DFT results

Sc₄AuGaO [Cmcm, orthorhombic] was studied in r2SCAN meta-GGA, where its gallium 4p occupation number per atom equals 2.9, its normalized first moment of the occupied Ga 4p projected density of states about EF equals -1.72 eV, its oxygen 2p occupation number per atom equals 4.9 and its normalized first moment of the occupied O 2p projected density of states about EF equals -6.58 eV.
Within r2SCAN meta-GGA, RhZn₃Ga [P2₁3, cubic] is found to have a rhodium 4d occupation number per atom of 8.7, a normalized first moment of the occupied Rh 4d projected density of states about EF of -2.87 eV, a zinc 3d occupation number per atom of 10, a normalized first moment of the occupied Zn 3d projected density of states about EF of -7.77 eV, a gallium 4s occupation number per atom of 1.3 and a normalized first moment of the occupied Ga 4s projected density of states about EF of -7.67 eV.
BiMnRhO₆ [P4₂nm, tetragonal] was studied in r²SCAN+U, where its bismuth 6s occupation number per atom equals 1.1, its normalized first moment of the occupied Bi 6s projected density of states about EF equals -9.76 eV, its bismuth 6p occupation number per atom equals 1.1, its normalized first moment of the occupied Bi 6p projected density of states about EF equals -5.58 eV, its manganese 3d occupation number per atom equals 4.8 and its normalized first moment of the occupied Mn 3d projected density of states about EF equals -4.74 eV.
C₆H₁₂Cl₄N₂O₂Sn [P1̄, triclinic] was studied in r²SCAN+rVV10, where its chlorine 3p occupation number per atom equals 5.4 and its Cl 3p-band center vs. VBM (occupied states) equals -1.35 eV.
La₂RhCu₄Ga₃ [P4̄m2, tetragonal] was studied in r2SCAN meta-GGA, where its lanthanum 5d occupation number per atom equals 2.2, its normalized first moment of the occupied La 5d projected density of states about EF equals -2.45 eV, its lanthanum 4f occupation number per atom equals 0.2, its normalized first moment of the occupied La 4f projected density of states about EF equals -1.76 eV, its rhodium 4d occupation number per atom equals 8.5 and its normalized first moment of the occupied Rh 4d projected density of states about EF equals -2.10 eV.
Within r²SCAN+rVV10, Co₂MnSe₆ [C2/m, monoclinic] is found to have a cobalt 3d occupation number per atom of 7.7, a normalized first moment of the occupied Co 3d projected density of states about EF of -1.75 eV, a manganese 3d occupation number per atom of 5.4, a normalized first moment of the occupied Mn 3d projected density of states about EF of -3.32 eV, a selenium 4p occupation number per atom of 4.4 and a normalized first moment of the occupied Se 4p projected density of states about EF of -3.29 eV.
C₁₃H₁₂N₂O₂ [Cc, monoclinic] was studied in r²SCAN+rVV10, where its carbon 2p occupation number per atom equals 2.7, its C 2p-band center vs. VBM (occupied states) equals -5.19 eV, its hydrogen 1s occupation number per atom equals 0.7, its H 1s-band center vs. VBM (occupied states) equals -5.96 eV, its oxygen 2p occupation number per atom equals 4.6 and its O 2p-band center vs. VBM (occupied states) equals -4.21 eV.
Ba₁₂Pd₅Au [C2/m, monoclinic] was studied in r²SCAN+rVV10, where its barium 5p occupation number per atom equals 6.0, its normalized first moment of the occupied Ba 5p projected density of states about EF equals -14.35 eV, its palladium 4d occupation number per atom equals 9.7, its normalized first moment of the occupied Pd 4d projected density of states about EF equals -3.03 eV, its gold 5d occupation number per atom equals 9.8 and its normalized first moment of the occupied Au 5d projected density of states about EF equals -5.02 eV.
NiRh₃Pt₄ [I4/mmm, tetragonal] was studied in r2SCAN meta-GGA, where its nickel 3d occupation number per atom equals 8.7, its normalized first moment of the occupied Ni 3d projected density of states about EF equals -2.11 eV, its rhodium 4d occupation number per atom equals 8.2, its normalized first moment of the occupied Rh 4d projected density of states about EF equals -2.79 eV, its platinum 5d occupation number per atom equals 8.9 and its normalized first moment of the occupied Pt 5d projected density of states about EF equals -3.80 eV.
Th₂Al [I4/mcm, tetragonal] was studied in r2SCAN meta-GGA, where its thorium 6d occupation number per atom equals 3.0, its normalized first moment of the occupied Th 6d projected density of states about EF equals -1.40 eV, its thorium 5f occupation number per atom equals 0.4, its normalized first moment of the occupied Th 5f projected density of states about EF equals -0.92 eV, its aluminum 3p occupation number per atom equals 2.0 and its normalized first moment of the occupied Al 3p projected density of states about EF equals -1.95 eV.
CePtAl₅ [P4/mmm, tetragonal] was studied in r2SCAN meta-GGA, where its cerium 5d occupation number per atom equals 3.1, its normalized first moment of the occupied Ce 5d projected density of states about EF equals -2.79 eV, its cerium 4f occupation number per atom equals 1.1, its normalized first moment of the occupied Ce 4f projected density of states about EF equals -0.45 eV, its platinum 5d occupation number per atom equals 9.0 and its normalized first moment of the occupied Pt 5d projected density of states about EF equals -4.94 eV.
Within r2SCAN meta-GGA, Ba2RhIn2 [C2/m] is found to have a barium 5p occupation number per atom of 5.9, a normalized first moment of the occupied Ba 5p projected density of states about EF of -13.93 eV, a rhodium 4d occupation number per atom of 8.7, a normalized first moment of the occupied Rh 4d projected density of states about EF of -1.81 eV, an indium 5s occupation number per atom of 1.5 and a normalized first moment of the occupied In 5s projected density of states about EF of -5.27 eV.